In4Br3Cl, sheet by PET-OMat-S (machine-learned potential) (remark: doubtful: the cell and its end members may not have kept one structure) → mixing energy relative to isostructural InCl and InBr sheets 3.939 meV atom⁻¹